Simulation summary

1. OH on rhodium(111) with a Me-amd precoverage of 2.5 per nm², 1.57 nm² cell, Me-amd: N,N'-dimethylacetamidinate: rev-vdW-DF2 (remark: this method missed its lab check on clean surfaces) formation energy relative to H<sub>2</sub>O(g) and H<sub>2</sub>(g) -0.06 eV